At the HSE level, a Sb_Si substitution at a Si dangling bond backed by two C and one N, near the interface of nitridated SiO₂ on 4H-SiC(112̄0) (0.7 Å deep in the 4H-SiC, measured from interface 1) (remark: one site in one model; this method missed its lab check) shows a Fermi contact coupling of 121Sb at the atom carrying the most spin, charge state -1 of -95.0 MHz.

At the optB88-vdW on rev-vdW-DF2 geometries level, an ordered monolayer of the amine C10H6F17N (R-NH2 → RNH2*, R = 1H,1H,2H,2H-perfluorodecyl) on bare tetragonal SrTiO3(001), SrO-ended (coverage 1.65 molecules nm⁻², 1 per surface cell) (remark: not checked against measurements) shows a reaction energy per molecule relative to the uncoated surface and gas-phase molecules (negative = favorable) of -1.95 eV.

At the PBEsol ΔSCF on r2SCAN+rVV10 geometries level, a C atom (in C2H5Zn; bonded to 2 H, C and Zn) of the adsorbed product of the step Ge-H* + ZnEt2 → Ge-ZnEt* + C2H6 on dimerized Ge(100) (2×1) with a monolayer of H, one on each dimer atom (surface coverage 0.78 nm⁻²) (remark: its lab check passed, but had no case like this; the product may have lower forms) shows a C 1s core-level binding energy (CLBE, from the surface's pre-adsorption vacuum level, aligned to one measured peak) of 288.52 eV.

According to harmonic transition-state theory on rev-vdW-DF2, the reaction Mo(NH2)Cp2* + H* → Mo(NH2)(Cp)* + CpH* on Mo/N-terminated β-Mo2N(001) (remark: this method missed its lab check on barriers; an adsorbate's ring lies on the surface, and has nearly left its metal; only an estimate, as no saddle converged) has a log10 of the site-normalized forward rate constant in s⁻¹ at unit coverages, 200 °C of -9.3, a log10 of the site-normalized forward rate constant in s⁻¹ at unit coverages, 300 °C of -5.4 and a log10 of the site-normalized forward rate constant in s⁻¹ at unit coverages, 400 °C of -2.7.

At the r2SCAN+rVV10 level, Sn(NMe2)4 adsorbed on bare GaAs(110) (coverage 0.74 × 10¹⁴ cm⁻², molecular state) (remark: partly dissociated, with a bond stretched by over 18%) shows a shortest bond length between an Sn atom of the adsorbate and an As atom of the surface of 2.65 angstrom, a shortest bond length between an N atom of the adsorbate and an Ga atom of the surface of 2.02 angstrom, a largest change in Sn–N bond distance upon adsorption of 0.512 angstrom, a largest change in C–N bond distance upon adsorption of -0.021 angstrom and a largest change in C–H bond distance upon adsorption of -0.016 angstrom.

At the GGA-PBEsol level, a Mo-vacancy complex (Mo_W–V_W) in α-W (in the lowest-energy configuration along its migration path) (remark: a rival form or path lies close; this method missed its lab check) shows a relaxation volume ΔV_rel of -5.8 Å3.

At the PBEsol on r2SCAN geometries level, vacancy-assisted vanadium migration in TiAl₃ (I4/mmm) (V substituting for Al together with an Al vacancy as the initial state, whose lowest-energy solute-vacancy complex places V on an Ti site) shows a magnetic moment of V in the lowest-energy state of 0 μ_B.

At the r2SCAN+rVV10 level, layered hexagonal phase of ZnO with a cobalt cation fraction of 4.17%, constrained to stay flat (zero stress, one Zn₄₆Co₂O₄₈ special quasirandom structure (SQS)) shows an effective coordination number of zinc of 4.4, an average bond length of Zn of 2.024 angstrom, an effective coordination number of cobalt of 4.5, an average bond length of Co of 2.025 angstrom, an effective coordination number of oxygen of 4.4 and an average bond length of O of 2.024 angstrom.

At the HSE06 on r2SCAN geometries level, an H atom (neighbours Ga at 1.57 Å (which has 3 O), In at 2.07 Å (5 O); nearest O at 2.52 and 2.52 Å) at interstitial H (charge -1; as H on metal; nearest metals Ga at 1.6 Å, In at 2.1 Å, In at 2.6 Å, In at 3.2 Å and In at 3.5 Å) in amorphous InGaO_x (In/Ga = 2/1) (remark: such values missed their lab check, which had only other elements; a learned potential made the glass; usually not the lowest form at this charge) shows a C_Q(²H) of 0.082 MHz and a quadrupolar asymmetry of 0.19.

According to DD-PBE0, the F-for-O substitution in amorphous Ga-Zn oxide with 2 Ga to every 1 Zn (Ga–O bond distances of 1.84, 1.86 and 1.87 Å at this oxygen site before the defect is introduced) (remark: a learned potential made the glass; not checked against measurements; one site in one model) has a Fermi level, counted upwards from the conduction band minimum, at which the ion takes two electrons and parts into a neutral O vacancy and a distant ion (charge +1) of -0.55 eV.

According to r2SCAN+rVV10, (Li, Zr) co-doped layered hexagonal GaN with 8.33% Li and 16.7% Zr on the cation sites, layers held flat (zero stress, one Ga₃₆Zr₈Li₄N₄₈ special quasirandom structure (SQS)) (remark: not checked against measurements) has an energy difference from the wurtzite phase, E − E_wurtzite of 261.3 meV per formula unit.

According to rev-vdW-DF2, the band of the O-H stretch of weakly hydrogen-bonded OH bonded to Si (the lower in wavenumber of 2 such; one mode per cell) at the reacting site before the step O-H* + Ru(EtCp)(dmpd) → O-Ru(EtCp)* + Hdmpd (dmpd = 2,4-dimethylpentadienyl) on α-cristobalite SiO₂(101) with a single-silanol density of 4.9 nm⁻² (1.6 nm² per periodic cell) has an average bond length for the stretching mode of 0.981 angstrom.

According to r2SCAN+rVV10, the band of the rock of CH3 bonded to Si (the higher in wavenumber of 2 such; 3 modes per cell) at the reacting site after the step O-H* + SiMe3(NMe2) → O-SiMe3* + HNMe2 on hydroxylated monoclinic HfO2(-111), with 2.3 terminal OH and 2.3 bridging OH per nm² (1.3 nm² cell) (remark: such values missed their lab check in r2SCAN+rVV10; the product may have lower forms) has an intensity-weighted band center in the harmonic approximation of 846 cm^-1 and a harmonic frequency with H replaced by D of 735 cm^-1.

At the PBEsol ΔSCF on r2SCAN+rVV10 geometries level, a C atom (bonded to 3 H and Al, and to Al of the surface) of intact adsorbed AlMe3 on Al₂O₃ (amorphous, bare surface) (surface coverage 0.90 nm⁻²) (remark: its lab check passed, but had no case like this; one small patch, and a learned potential made the glass; at best metastable, as a reacted form is lower) shows a C 1s core-level binding energy (CLBE, from the surface's pre-adsorption vacuum level, aligned to one measured peak) of 289.96 eV.

According to ωB97X-D3(BJ), the reactant complex of the gas-phase oxidative addition IrCp(CO) + Cl2 → IrCpCl2(CO) (spin triplet) has a scissile Cl–Cl bond distance of 1.98 angstrom, a Mayer index for the Cl–Cl bond that undergoes scission of 1.10, an Ir-Cl distance, shorter of the reaction's new bonds of 3.60 angstrom, a MBO of the shorter Ir–Cl bond formed by the reaction of 0.03, an Ir-Cl distance, longer of the reaction's new bonds of 3.75 angstrom and a Mayer BO of the longer Ir-Cl bond created by the reaction of 0.00.

According to optB88-vdW//rev-vdW-DF2, the reaction CH3CH(CH3)OH* → CH3CH(CH3)O* + H* on Ru(0001) precovered with 9.8 CO per nm² (1.02 nm² cell) (remark: the same calculation in rev-vdW-DF2 missed its lab check on clean surfaces' barriers; the barrier may be too high, as the path starts above the reactants' lowest state; any barrier to entering the layer is left out) has an energy of the activated complex relative to the reactant in the gas phase of -0.10 eV.

At the TASK level, a Ga-site vacancy close to the HfO₂/GaN(0001) interface (6.1 Å into the GaN from interface 1 (Ga-face (0001) GaN against HfO₂), site bonded to 4 N) (remark: one site in one model; one charge is only metastable; the defect moves or rebonds away from this site; the same calculation in HSE06 missed its lab check) shows an energy of the +4/+3 transition level relative to the valence-band edge of GaN of -0.27 eV.

According to r2SCAN with semicore states, an O atom (bonded to 2 In and 1 Ga at 1.83 to 2.20 Å) in amorphous InGaO_x (In/Ga = 3/1) (defect-free quenched configuration #6) (remark: such values missed their lab check; a learned potential made the glass; the sign means little, as η is near 1) has a ¹⁷O quadrupole coupling constant (C_Q) of -3.51 MHz.

According to HSE, the B–H complex (B_In–Hᵢ) in zinc-blende InP (charge 0, spin 1/2, about C3v symmetry, nucleus: In with 4 P at 2.55 to 2.58 Å, 6.67 Å from the atom with the most spin, mean of 3 alike) (remark: this charge is never the stable one) has an atomic spin population (Voronoi partitioning) of 0.008 electrons, an integrated s spin density inside the atomic PAW sphere of 0.003 electrons, an atomic p spin population ρp (PAW sphere) of 0.005 electrons and a d contribution to the site's PAW-sphere spin magnetisation of 0.001 electrons.

According to ωB97X-D3(BJ), the prereaction complex for the ligand exchange SiH₂ClCH₃(g) + Al(CH₃)₃(g) → SiH₂(CH₃)₂(g) + Al(CH₃)₂Cl(g) (S = 0) has an Al-Cl bond distance (bond that forms during the reaction) of 2.61 angstrom and a MBO(Al–Cl) for the bond formed during the reaction of 0.26.

According to CCSD(T)//ωB97X-D3(BJ), the gas-phase ligand exchange Ta(CH3)3I2 + Al(CH3)3 → Ta(CH3)4I + Al(CH3)2I (remark: not checked against measurements) has a reaction enthalpy ΔHr (298 K) of 11.3 kJ/mol.

At the rev-vdW-DF2//r2SCAN+rVV10 level, the reaction Hf(hfac)3* + F* + Hhfac(g) → Hf(hfac)4* + HF(g) at a top Hf atom (originally bonded to 6 F; already out on the surface, 6.3 Å from its lattice site) on fluorinated (1̄11)-oriented slab of monoclinic HfO₂ with 18.3 × 10¹⁴ fluorine atoms per cm² (reconstructed surface, 1.31 nm² cell) (remark: not checked against measurements; crowded by its periodic images; the surface has many rebuilt forms, and lower ones may exist; the surface is metastable, as it has a lower form) shows a ΔE of ligand uptake of 0.34 eV.

At the TASK level, V_O defect in the interface region of a-Al₂O₃ on a-SiO₂ (z = 3.2 Å into a-Al₂O₃ (z = 0 at interface 2), bonding neighbors: 3 Al) (remark: one site in one model; not converged with the cell's size; an unsure charge correction; a lower structure may be missing; the same calculation in HSE06 missed its lab check) shows a +2/0 CTL referenced to the VBM of amorphous Al₂O₃ of 3.30 eV.

At the HSE level, antisite B on the N sublattice in c-BN (spin magnetic moments of 1 and 2 μB in charge states +1 and 0, respectively) (remark: the spin is unsure; such energies were too low in their lab check) shows a vertical PL energy, conduction band electron captured by the defect at q = +1 of 3.15 eV, an E_opt (vertical), electron photoionization to the conduction band from charge 0 of 5.27 eV, a vertical optical emission energy, defect to valence band, charge 0 before capture of 0.52 eV and a vertical photoionisation energy for hole release from charge state +1 of 2.64 eV.

At the TASK on r2SCAN+rVV10 geometries level, a shorted capacitor of polar (Pca21) Hf0.5Zr0.5O2 (111) between Ru(0001) electrodes (6 cation planes thick, ordered alloy, hcp Ru strained to fit the film, abrupt single-domain model, polarization counted from cubic fluorite, with Sc in place of all the outermost cations and 1/2 O removed for each outermost cation at its top interface, polarized toward the top interface) (remark: not checked against measurements) shows a ΔΦBn (top interface, vs. stoichiometric interface) of 0.10 eV.

According to HSEsol, a vanadium atom occupying a Si lattice site adjacent to a C monovacancy in 4H-SiC (lowest-energy configuration for each charge state) (remark: the spin is unsure; not checked against measurements) has a lowest principal value of the force dipole tensor at defect charge q = 0 (positive when it dilates the crystal) of -10.6 eV, a P2 (q = 0), elastic dipole tensor eigenvalue with P1 ≤ P2 ≤ P3 (positive for expansion) of -3.3 eV and a largest eigenvalue of the defect force-dipole tensor at charge 0 (positive when the defect expands the lattice) of 7.9 eV.

According to r²SCAN, an O atom (neighbours Ga at 1.85 Å (which has 4 O), Zn at 1.97 Å (4 O), Zn at 2.10 Å (4 O), In at 2.24 Å (6 O); 3.59 Å from the defect) at an O vacancy (charge 0; the missing O was bonded to 2 In and 2 Zn; nearest metals In at 1.8 Å, In at 1.9 Å, Zn at 2.0 Å, Zn at 2.6 Å and Ga at 3.7 Å) in amorphous InGaZnO_x (In/Ga/Zn molar ratio 5/1/6) (remark: such values missed their lab check; a learned potential made the glass) has a ¹⁷O quadrupole coupling constant (C_Q) of -2.40 MHz and a quadrupolar asymmetry of 0.40.

At the RPBE//rev-vdW-DF2 level, Al–H bond cleavage in adsorbed AlH on Ni(111), leaving Al* and H* (remark: this method puts whole depositions too far uphill) shows an energy of reaction with all species adsorbed separately of 0.05 eV.

At the PBE0-D3(BJ)//ωB97X-D3(BJ) level, the complex of VOCl₂ with SiCl₄ produced in the gas-phase abstraction reaction between VOCl₃ and SiCl₃ (in the doublet electronic state) (remark: not checked against measurements) shows an enthalpy relative to the separated reactants at 298 K of -186.3 kJ/mol.

At the r2SCAN+rVV10 level, diamond(111), with one H on each top C atom, after adsorbing 6.8 HF per nm² (0.88 nm² cell) (remark: a rebuilt layer, which a real surface needn't reach) shows an average Bader charge on added H atoms coordinated to 1 F of 0.76 e and a r(H-F), average bond length for added H atoms bonded to 1 F of 0.960 angstrom.

At the PBEsol ΔSCF on r2SCAN+rVV10 geometries level, a surface Ir atom (bonded to 9 Ir, and to N of the adsorbate; 1.1 Å below the adsorbate-free surface's top heavy atom) beside intact adsorbed HNEt2 on (111) surface of iridium with 25% of its fcc hollows occupied by oxygen in a 2×2 superstructure (surface coverage 0.98 nm⁻²) (remark: its lab check passed, but had no case like this) shows an Ir 4f7/2 BE (vs. EF, one-point calibration to experiment) of 60.46 eV and an Ir 4f7/2 binding energy shift relative to the substrate peak of -0.35 eV.

At the HSE level, Zn on Hf's site near the interface of amorphous HfO2 on amorphous InGa3Zn2O8 (0.9 Å into the amorphous HfO2 from interface 2, at a site bonded to 6 O) (remark: one site in one model; involves a charge at which the stack's own anions bond to each other; this method missed its lab check) shows a 0/-2 CTL referenced to the VBM of amorphous InGa₃Zn₂O₈ of 1.69 eV, a trap depth below the conduction band of amorphous InGa₃Zn₂O₈, 0/-2 transition of 1.17 eV, a 0/-2 CTL referenced to the VBM of amorphous HfO₂ of 1.62 eV and a trap depth below the conduction band of amorphous HfO₂, 0/-2 transition of 3.93 eV.